Formula & Case & Theory & Remark & Result \\
\hline
amorphous InGaZnO4 of low density (5.24 g/cm³) & O atom (neighbours Zn at 1.94 Å (which has 4 O), Zn at 1.96 Å (4 O), In at 2.00 Å (4 O); 3.72 Å from the defect) at an O vacancy (charge 0; the missing O was bonded to 1 In, 1 Ga and 1 Zn; nearest metals Zn at 1.7 Å, In at 1.7 Å, Ga at 2.8 Å, In at 3.1 Å and Ga at 3.3 Å) & HSE06 on r2SCAN geometries & such values missed their lab check; a learned potential made the glass & ¹⁷O quadrupole coupling constant (C_Q) -4.64 MHz; electric field gradient asymmetry parameter 0.79 \\
chlorine-terminated Si(001)-2×1 surface with SB steps in the rebonded configuration & reaction Si2H6(g) + Cl* → SiH3* + SiH3Cl(g) (exchange with a surface group; the two bonds swap partners) at a surface Si atom that is rebonded to a step, 4.73 nm² surface cell & HSE06-D3(BJ)//r2SCAN+rVV10 & not checked against measurements & activation energy from the adsorbed state 2.25 eV; TS energy vs. separated reactants 1.86 eV \\
α-cristobalite SiO2(101) with 4.9 single silanols per nm² & reaction O-H* + SiMe3(OEt) → O-SiMe3* + EtOH (first ligand exchange), 1.63 nm² cell & transition-state theory on ωB97M-V//r2SCAN+rVV10 with a CCSD(T) cluster correction & r2SCAN+rVV10 missed its lab check on barriers & log k (base 10, s⁻¹) referenced to the adsorbed state, T = 100 °C -6.5; log k (base 10, s⁻¹) referenced to the adsorbed state, T = 200 °C -2.8; log k (base 10, s⁻¹) referenced to the adsorbed state, T = 300 °C -0.3; log k (base 10, s⁻¹) referenced to the adsorbed state, T = 400 °C 1.4 \\
the reaction NH3* → NH2* + H* on Ru(0001) precovered with 1.3 (EtCp) per nm² & 1.59 nm² cell & harmonic transition-state theory on optB88-vdW//rev-vdW-DF2 & the same calculation in rev-vdW-DF2 missed its lab check on clean surfaces' barriers & log10 of the forward rate constant in s⁻¹ at 200 °C 1.7; log10 of the forward rate constant in s⁻¹ at 300 °C 3.7; log10 of the forward rate constant in s⁻¹ at 400 °C 5.1; log₁₀(k_−1/s⁻¹), reverse step, per site with θ = 1 for each reacting adsorbate, T = 300 °C 2.0 \\